Formula; System; Functional; Remark; Result
H-covered Si(110) with one adatom bound to each topmost Si; etch step (*Si)(*SiH)2SiF + HF(g) → (*SiH)2SiF2 + *SiH (HF breaking the Si-Si back bond), 1.25 nm² cell; transition-state theory on HSE06-D3(BJ)//r2SCAN+rVV10 with a CCSD(T) cluster correction; r2SCAN+rVV10 missed its lab check on barriers; "log10 of the rate of crossing the barrier in s⁻¹ (from the gas at 1 Torr, per free site, 25 °C) -26.7; log10 of the rate of crossing the barrier in s⁻¹ (from the gas at 1 Torr, per free site, 250 °C) -13.9; log10 of the rate of crossing the barrier in s⁻¹ (from the gas at 1 Torr, per free site, 600 °C) -6.9; log10 of the rate constant of crossing the barrier in s⁻¹ (from the adsorbed state, 25 °C) -21.3; log10 of the rate constant of crossing the barrier in s⁻¹ (from the adsorbed state, 250 °C) -7.0"
α-AlF3(01-12) with one added AlF3 unit; ligand transfer F* + SiHCl(CH3)2 → H* + SiFCl(CH3)2, which hands H to the added Al atom (originally bonded to 5 F), 1.92 nm² cell; transition-state theory on RPBE//r2SCAN+rVV10; "r2SCAN+rVV10 missed its lab check on barriers; a lower path may exist; the barrier may be largely the molecule's release from another site"; "log10 of the rate of crossing the barrier in s⁻¹ (from the gas at 1 Torr, per free site, 150 °C) -17.2; log10 of the rate of crossing the barrier in s⁻¹ (from the gas at 1 Torr, per free site, 250 °C) -13.9; log10 of the rate of crossing the barrier in s⁻¹ (from the gas at 1 Torr, per free site, 350 °C) -11.6"
fluorinated (-111) facet of m-ZrO2 carrying 18.0 F per square nanometre; ligand transfer F* + SiCl4 → Cl* + SiFCl3, which hands Cl to a top Zr atom (originally bonded to 5 F and 3 O), 1.33 nm² cell; transition-state theory on rev-vdW-DF2//r2SCAN+rVV10; "r2SCAN+rVV10 missed its lab check on barriers; a higher saddle may lie on the way; the starting site has a lower form; the surface is metastable, as it has a lower form"; "log10 of the rate of crossing the barrier in s⁻¹ (from the gas at 1 Torr, per free site, 150 °C) -8.5; log10 of the rate of crossing the barrier in s⁻¹ (from the gas at 1 Torr, per free site, 250 °C) -6.7; log10 of the rate of crossing the barrier in s⁻¹ (from the gas at 1 Torr, per free site, 350 °C) -5.5; log10 of the rate constant of crossing the barrier in s⁻¹ (from the adsorbed state, 150 °C) -1.1; log10 of the rate constant of crossing the barrier in s⁻¹ (from the adsorbed state, 250 °C) 1.2; log10 of the rate constant of crossing the barrier in s⁻¹ (from the adsorbed state, 350 °C) 2.8"
pristine amorphous InGaZnO4 surface; "etch step *Zn + *OH + HF(g) → *Zn-F + H2O(g) (HF turning OH into H2O, with its F going to Zn; once the site has reacted with 1 HF), 1.16 nm² cell"; transition-state theory on HSE06-D3(BJ)//r2SCAN+rVV10; "not checked against measurements; a barrierless path may exist; one patch of a glass that a learned potential made; the products lie above the transition state; the saddle may be that of another motion"; "log10 of the rate of crossing the barrier in s⁻¹ (from the gas at 1 Torr, per free site, 25 °C) 0.9; log10 of the rate of crossing the barrier in s⁻¹ (from the gas at 1 Torr, per free site, 250 °C) 1.5; log10 of the rate of crossing the barrier in s⁻¹ (from the gas at 1 Torr, per free site, 600 °C) 1.9; log10 of the rate constant of crossing the barrier in s⁻¹ (from an intermediate, 25 °C) 7.0; log10 of the rate constant of crossing the barrier in s⁻¹ (from an intermediate, 250 °C) 9.4"
α-cristobalite SiO2(101) with 4.9 single silanols per nm²; reaction O-H* + BMe3 → O-BMe2* + CH4 (first ligand exchange), 1.63 nm² cell; transition-state theory on HSE06-D3(BJ)//r2SCAN+rVV10; r2SCAN+rVV10 missed its lab check on barriers; "log10 of the rate of crossing the barrier in s⁻¹ (from the gas at 1 Torr, per free site, 100 °C) -7.2; log10 of the rate of crossing the barrier in s⁻¹ (from the gas at 1 Torr, per free site, 200 °C) -5.7; log10 of the rate of crossing the barrier in s⁻¹ (from the gas at 1 Torr, per free site, 300 °C) -4.6; log10 of the rate of crossing the barrier in s⁻¹ (from the gas at 1 Torr, per free site, 400 °C) -3.9; log10 of the rate constant of crossing the barrier in s⁻¹ (from the adsorbed state, 100 °C) -0.5; log10 of the rate constant of crossing the barrier in s⁻¹ (from the adsorbed state, 200 °C) 1.9"
strained Si0.5Ge0.5(001)-(2×1):H, lattice-matched in plane to Si (strain −2.0%); "reaction GeH4(g) + H* → GeH3* + H2(g) (exchange with a surface group; the molecule's Ge atom gives one of its own H atoms to the leaving group, and takes the surface's) at a surface Si atom, 2.36 nm² cell"; transition-state theory on ωB97M-V//r2SCAN+rVV10; "not checked against measurements; a lower path may exist; one random arrangement of the alloy"; "log10 of the rate of crossing the barrier in s⁻¹ (from the gas at 1 Torr, per free site, 400 °C) -10.0; log10 of the rate of crossing the barrier in s⁻¹ (from the gas at 1 Torr, per free site, 600 °C) -6.5; log10 of the rate of crossing the barrier in s⁻¹ (from the gas at 1 Torr, per free site, 800 °C) -4.3; log10 of the rate of crossing the barrier in s⁻¹ (from the gas at 1 Torr, per free site, 1000 °C) -2.7; log10 of the rate constant of crossing the barrier in s⁻¹ (from the adsorbed state, 400 °C) -2.8; log10 of the rate constant of crossing the barrier in s⁻¹ (from the adsorbed state, 600 °C) 1.0"
hydrogen-terminated Ge(110) surface; "reaction PH3(g) + H* → PH2* + H2(g) (exchange with a surface group; the two bonds swap partners) at a surface Ge atom, 1.36 nm² cell"; transition-state theory on r2SCAN+rVV10; not checked against measurements; "log10 of the rate of crossing the barrier in s⁻¹ (from the gas at 1 Torr, per free site, 300 °C) -14.0; log10 of the rate of crossing the barrier in s⁻¹ (from the gas at 1 Torr, per free site, 400 °C) -11.4; log10 of the rate of crossing the barrier in s⁻¹ (from the gas at 1 Torr, per free site, 500 °C) -9.5"
β-Si3N4(0001) terminated with 6.0 NH2 and 6.0 NH groups per nm²; "reaction N-Hf(NH2)(NMe2)2* + NH3 → N-Hf(NH2)2(NMe2)* + HNMe2 (co-reactant's ligand exchange; following N-H* + Hf(NMe2)4 → N-Hf(NMe2)3* + HNMe2 and then N-Hf(NMe2)3* + NH3 → N-Hf(NH2)(NMe2)2* + HNMe2; the grafted Hf is bonded to one NH and one NH2 of the surface), 1.50 nm² cell"; transition-state theory on RPBE//r2SCAN+rVV10; "r2SCAN+rVV10 missed its lab check on barriers; the products lie above the transition state"; "log10 of the rate of crossing the barrier in s⁻¹ (from the gas at 1 Torr, per free site, 100 °C) -4.1; log10 of the rate of crossing the barrier in s⁻¹ (from the gas at 1 Torr, per free site, 200 °C) -2.7; log10 of the rate of crossing the barrier in s⁻¹ (from the gas at 1 Torr, per free site, 300 °C) -1.9; log10 of the rate of crossing the barrier in s⁻¹ (from the gas at 1 Torr, per free site, 400 °C) -1.2"
4H-SiC(0001), with one H on each top Si atom; reaction Si-H* + HfCl4 → Si-HfCl3* + HCl (ligand exchange on a hydrogen-ended surface), 0.98 nm² cell; transition-state theory on RPBE//r2SCAN+rVV10; "not checked against measurements; on the hexagonally stacked one of this polytype's two terraces"; "log10 of the rate of crossing the barrier in s⁻¹ (from the gas at 1 Torr, per free site, 100 °C) -46.3; log10 of the rate of crossing the barrier in s⁻¹ (from the gas at 1 Torr, per free site, 200 °C) -36.3; log10 of the rate of crossing the barrier in s⁻¹ (from the gas at 1 Torr, per free site, 300 °C) -29.7; log10 of the rate of crossing the barrier in s⁻¹ (from the gas at 1 Torr, per free site, 400 °C) -25.0"
AlOF (amorphous); ligand transfer F* + AlCl(CH3)2 → Cl* + AlF(CH3)2, which hands Cl to a top Al atom (originally bonded to 4 F and 2 O), 1.39 nm² cell; transition-state theory on rev-vdW-DF2//r2SCAN+rVV10; "r2SCAN+rVV10 missed its lab check on barriers; a higher saddle may lie on the way; a lower path may exist; one site of one small amorphous model; the barrier may be largely the molecule's release from another site; the products lie above the transition state; the starting site has a lower form"; "log10 of the rate of crossing the barrier in s⁻¹ (from the gas at 1 Torr, per free site, 250 °C) -4.0; log10 of the rate of crossing the barrier in s⁻¹ (from the gas at 1 Torr, per free site, 350 °C) -3.5; log10 of the rate constant of crossing the barrier in s⁻¹ (from the adsorbed state, 150 °C) -7.2; log10 of the rate constant of crossing the barrier in s⁻¹ (from the adsorbed state, 250 °C) -3.5; log10 of the rate constant of crossing the barrier in s⁻¹ (from the adsorbed state, 350 °C) -1.0"
bare GaAs (001) slab with a c(4×4)β surface reconstruction; reaction Ga(CH3)3(g) → Ga(CH3)2* + CH3* (dissociative adsorption) at the two atoms of one dimer (bare As and bare As), the dimer is the middle one of its block, 1.28 nm² cell; transition-state theory on r2SCAN+rVV10; this method missed its lab check on barriers; "log10 of the rate of crossing the barrier in s⁻¹ (from the gas at 1 Torr, per free site, 400 °C) -6.2; log10 of the rate of crossing the barrier in s⁻¹ (from the gas at 1 Torr, per free site, 550 °C) -5.0; log10 of the rate of crossing the barrier in s⁻¹ (from the gas at 1 Torr, per free site, 700 °C) -4.1; log10 of the rate constant of crossing the barrier in s⁻¹ (from the adsorbed state, 400 °C) 2.3; log10 of the rate constant of crossing the barrier in s⁻¹ (from the adsorbed state, 550 °C) 4.1; log10 of the rate constant of crossing the barrier in s⁻¹ (from the adsorbed state, 700 °C) 5.4"
W(110), with half a layer of O in threefold hollows (2×1); "etch step *W + *OH + HF(g) → *W-F + H2O(g) (HF turning OH into H2O; once the site has reacted with 1 HF), 1.13 nm² cell"; transition-state theory on RPBE//r2SCAN+rVV10; "not checked against measurements; the products lie above the transition state"; "log10 of the rate of crossing the barrier in s⁻¹ (from the gas at 1 Torr, per free site, 25 °C) -2.2; log10 of the rate of crossing the barrier in s⁻¹ (from the gas at 1 Torr, per free site, 250 °C) 0.0; log10 of the rate of crossing the barrier in s⁻¹ (from the gas at 1 Torr, per free site, 600 °C) 1.3; log10 of the rate constant of crossing the barrier in s⁻¹ (from the adsorbed state, 25 °C) 4.2; log10 of the rate constant of crossing the barrier in s⁻¹ (from the adsorbed state, 250 °C) 8.1"
H-covered diamond(001)-2×1; reaction H(g) + H* → H2(g) (abstraction by a radical) at a surface C atom, 1.01 nm² cell; transition-state theory on HSE06-D3(BJ)//r2SCAN+rVV10; r2SCAN+rVV10 missed its lab check on barriers; "log10 of the rate of crossing the barrier in s⁻¹ (from the gas at 1 Torr, per free site, 700 °C) 4.5; log10 of the rate of crossing the barrier in s⁻¹ (from the gas at 1 Torr, per free site, 900 °C) 4.7; log10 of the rate of crossing the barrier in s⁻¹ (from the gas at 1 Torr, per free site, 1100 °C) 4.9"
H-covered In0.5Ga0.5P(001)-2×2; "reaction Ga(CH3)3(g) + H* → Ga(CH3)2* + CH4(g) (exchange with a surface group; the molecule's C atom bonds to the surface group's H atom, and the rest of the molecule stays on the surface) at a surface P atom, one H on each dimer, 1.28 nm² cell"; transition-state theory on RPBE//r2SCAN+rVV10; "not checked against measurements; one random arrangement of the alloy"; "log10 of the rate of crossing the barrier in s⁻¹ (from the gas at 1 Torr, per free site, 400 °C) -6.1; log10 of the rate of crossing the barrier in s⁻¹ (from the gas at 1 Torr, per free site, 550 °C) -4.9; log10 of the rate of crossing the barrier in s⁻¹ (from the gas at 1 Torr, per free site, 700 °C) -4.0"
clean Si(001)-(2×1) with one subsurface P atom just below the reaction site; reaction GeH4(g) → GeH3* + H* (dissociative adsorption) at the two atoms of one dimer (bare Si and bare Si), 2.36 nm² cell; transition-state theory on RPBE//r2SCAN+rVV10; r2SCAN+rVV10 missed its lab check on barriers; "log10 of the rate of crossing the barrier in s⁻¹ (from the gas at 1 Torr, per free site, 400 °C) -0.6; log10 of the rate of crossing the barrier in s⁻¹ (from the gas at 1 Torr, per free site, 600 °C) 0.2; log10 of the rate of crossing the barrier in s⁻¹ (from the gas at 1 Torr, per free site, 800 °C) 0.8; log10 of the rate of crossing the barrier in s⁻¹ (from the gas at 1 Torr, per free site, 1000 °C) 1.2"